Computed values

formula, space group, case, functional, remark, result, measured
Li2O, P42/mnm, "(101) surface, 12.4 Å film", GGA-PBEsol, -, EA 1.08 eV, -
laitakarite (Bi4Se3), R-3m, "Si substituting for Bi (3-fold site), 1 in 16", DFT-LDA, doubtful: it includes the strain energy of another functional's geometry, energy of substitution 1.26 eV, -
YPSe4, No. 2, "2D slab, 1 layer thick", r2SCAN+D3(BJ)-ATM, -, EA 4.46 eV, -
pyrite-type SnO2, Pa-3, "Si substituting for O, 6.25% Si", HSE12s, -, theoretical maximum bandgap in the neighbourhood of the Fermi energy 1.591 eV; theoretical energy separation between the highest filled and lowest empty states 1.262 eV, "undoped SnO2 (rutile, P42/mnm): band gap 3.7 eV (0 K)"
HfS2Cl2, No. 12, -, r2SCAN+D3(BJ), -, cell length a 6.314 Å; b-axis lattice constant 11.76 Å; unit-cell edge length c 6.585 Å; density 4.575 g/cm³; nearest-neighbor distance averaged over all atoms 2.335 Å; β (conventional cell) 111.4 degrees, -
Pb5Sn2Se7, Immm, "neutral Sn-on-Se antisite (site 4 of 4), 28-atom cell", r2SCAN meta-GGA, -, average nearest-neighbor outward relaxation at the defect site 0.011 Å; maximum host-atom displacement 0.108 Å, -
GaInSe3, No. 11, -, HSE06+D3(BJ), -, average electron effective mass 0.14 m_e, -
AgInZrTe3, P-1, "P substituting for Te (3-fold site), 1 in 18", r2SCAN-L, doubtful: it includes the strain energy of another functional's geometry, energy of substitution 0.61 eV, -
Cu5Si2S7, No. 1, "As_Si, 1 of 4 replaced", GGA-PBEsol, -, energy of substitution 1.88 eV, -
Sc3N2, P-3m1, -, r2SCAN meta-GGA, -, DOS near E_F (about ±0.4 eV) 0.357 states/eV per atom, -
Hf5ZrC2N4, P-3m1, -, r2SCAN meta-GGA, -, cell length a 3.242 Å; unit-cell edge length c 15.83 Å, -
Y2GeCl2, No. 164, "2D slab, 2L", r2SCAN+rVV10, -, EA 4.13 eV, -
YPd2Si2, I4/mmm, "Pt substituting for Pd, 5.56% Pt", r2SCAN meta-GGA, -, cell length a 4.136 Å; unit-cell edge length c 9.923 Å; mean dopant-site bond length (CN = 4) 2.447 Å; relative change in mean atomic volume 0.050 %, -
(100) SnPb2SSe2 surface, No. 44, film thickness 8.4 Å, SCAN, doubtful: it includes the strain energy of another functional's geometry, surface formation energy 0.26 J m-2, -
Cs2GeClBr5, I4mm, -, optB88-vdW, -, theoretical maximum bandgap in the neighbourhood of the Fermi energy 3.035 eV; theoretical energy separation between the highest filled and lowest empty states 0.866 eV, -
CdAg2GeSe3Te, No. 8, -, HISS, -, theoretical bandgap energy 1.05 eV, -